r²SCAN+rVV10 run on unpassivated MgO(100) surface, reaction Si2Cl6 → SiCl3* + SiCl3* (dissociative adsorption; SiCl3 = trichlorosilyl), 1.41 nm² slab cell (remark: this method missed its lab check on barriers) finished: activation energy from the start of the reaction path = 0.69 eV, ΔE‡ measured from the infinitely separated reactants = 0.19 eV, reverse barrier (from the adsorbed state) = 1.98 eV, overall reaction barrier, maximum energy rise from any state to a subsequent state = 0.69 eV
r²SCAN+rVV10 run on amorphous InGaZnO4 surface with 6.9 OH groups per nm², band of the Ga-O stretch of O bonded to Ga and Si (one mode per cell) at the reacting site before the step O-H* + O-SiH2(NEt2)* → (O)2SiH2* + HNEt2 (earlier: SiH2(NEt2)2 binds at O-H and loses NEt2 as HNEt2), lateral cell size 1.2 nm² (remark: not checked against measurements; one small patch, and a learned potential made the glass) finished: I_IR per cell (E ⊥ surface) = 9.9 km/mol
PBEsol on HSE06 geometries run on wurtzite AlN, complex of an aluminum monovacancy and a scandium substitutional on aluminum, charge 0, spin 3/2, about Cs symmetry, nucleus: N with 3 Al at 1.88 to 1.91 Å, 3.5 Å from the atom with the most spin finished: ¹⁴N isotropic hyperfine coupling constant = 7.23 MHz, ¹⁴N dipolar HFCC A_dip (A∥ = A_iso + 2A_dip) = 9.23 MHz, C_Q(¹⁴N) = 3.79 MHz, net spin within the atom's Voronoi cell = 0.625 electrons
HSE run on silicon vacancy close to the Si(111)/SiO2 interface, 4.0 Å from interface 1 into the Si, bonded to 4 Si atoms (remark: one site in one model; a nearby site is lower; a lower state of another sort isn't counted; this method missed its lab check) finished: vertical transition level relative to the Si valence band maximum, q = 0 → -1 = 1.04 eV, E_rel (q: 0 → -1, after the vertical transition) = 0.21 eV, vertical transition level relative to the Si valence band maximum, q = -1 → 0 = 0.42 eV, E_rel (q: -1 → 0, after the vertical transition) = 0.42 eV, mass-weighted atomic displacement on charge capture or emission, ΔQ (0/-1) = 6.7 amu^½ Å
HISS run on a Se vacancy with added Cl near the interface of amorphous HfO2 on monolayer WSe2, 1.6 Å into the monolayer WSe2 from interface 1 (remark: one site in one model; not checked against measurements) finished: chlorine binding energy (positive when bound, relative to the free atom) for a charge-conserving reaction at q = 0 = 3.01 eV, binding energy of Cl relative to the free atom (positive = bound), Fermi energy at the valence band edge of monolayer WSe2 = 4.16 eV, binding energy relative to a free Cl atom, positive if bound, Fermi level at the gap center of 1L WSe2 = 3.25 eV
r²SCAN ΔSCF on r²SCAN+rVV10 geometries run on adsorbate-free Si(111) (2×2) surface with adatoms and rest atoms, C atom (in C2H6Ga; bonded to 3 H and Ga; one of 2 alike) of reacted GaMe3 (split into C2H6Ga (on Si) and CH3 (on Si)), 0.65 nm⁻² coverage (remark: its lab check passed, but had no case like this; the real surface's full reconstruction is left out; other products may be lower) finished: C 1s BE (vs. E_vac of the adsorbate-free surface, one-point calibration to experiment) = 288.70 eV
PBEsol on HSE06 geometries run on θ-Al2O3, complex of a silicon substitutional on aluminum and a silicon substitutional on aluminum, charge +1, spin 1/2, on the Al site with 4 O at a mean 1.77 Å and the Al site with 4 O at a mean 1.77 Å, about Cs symmetry, nucleus: Si with 4 O at 1.67 to 1.73 Å, part of the defect and with the most spin, mean of 2 alike (remark: this charge is never the stable one; the isotropic part lacks core polarization) finished: ²⁹Si Fermi contact term = -320 MHz, anisotropic ²⁹Si hyperfine constant b (A∥ = a + 2b) = -23.4 MHz
r²SCAN+rVV10 run on β-Si3N4(0001) with 6.0 NH2 and 6.0 NH per nm², Si atom (in C4H13N2Si; bonded to H and 2 N, and to N of the surface) of the adsorbed product of the step N-SiH2(NEt2)* + NH2 → N-SiH(NH2)(NEt2)* + H (earlier: SiH2(NEt2)2 binds at N-H and loses NEt2 as HNEt2), coverage 0.67 per nm² (remark: the product may have lower forms) finished: internuclear distance of the silicon-hydrogen bond = 1.49 Å, shortest Si–N bond = 1.72 Å, longest Si–N bond length = 1.73 Å, silicon–nitrogen bond distance to the surface = 1.70 Å, height z (z = 0 at the top heavy atom of the adsorbate-free surface) = 1.5 Å
r²SCAN run on amorphous In-Ga-Zn oxide (In:Ga:Zn = 2:1:1), In atom (bonded to 6 O; 3.85 Å from the defect) at an O vacancy holding two H (charge 0; as two H on metals; the missing O was bonded to 1 In, 2 Ga and 1 Zn; nearest metals Ga at 1.7 Å, Zn at 1.8 Å, In at 2.2 Å, Ga at 3.1 Å and In at 3.7 Å) (remark: such values missed their lab check, which had only other elements; a learned potential made the glass) finished: QCC C_Q for In-115 = 104 MHz, electric field gradient asymmetry parameter = 0.69
transition-state theory on PBEsol with r²SCAN+rVV10's prefactor run on isolated Ru adatom on Cu(111) with 25% Ti in the top layer (remark: not checked against measurements; the program warned about an electronic state; the added element's arrangement is assumed) finished: rate constant k_hop(25 °C) per path, easiest direction = 0.012 s⁻¹, rate constant k_hop(100 °C) per path, easiest direction = 10 s⁻¹, rate constant k_hop(250 °C) per path, easiest direction = 23000 s⁻¹, rate constant k_hop(400 °C) per path, easiest direction = 1.6e+06 s⁻¹
HSE run on hexagonal GeO2, platinum hopping between interstitial positions, path: the lowest for long-range travel along one line, charge +2 (remark: not checked against measurements) finished: barrier height for migration = 0.99 eV
harmonic transition-state theory on optB88-vdW//rev-vdW-DF2 run on reaction SiH3CH3* → CH3* + SiH3* on Si-terminated C54-TiSi2(111) precovered with 10.3 CH3 per nm², simulation cell of 1.36 nm² in the surface plane (remark: the same calculation in rev-vdW-DF2 missed its lab check on clean surfaces' barriers; the layer has a lower arrangement that the search missed; the surface itself rearranges; counts from the reactant's rearranged layer; may include a further rebuilding of the surface; the barrier may be too low, as DFT didn't follow the whole path) finished: log10 of the reactive sticking probability at 300 °C, assuming no blocking by the layer = -25.3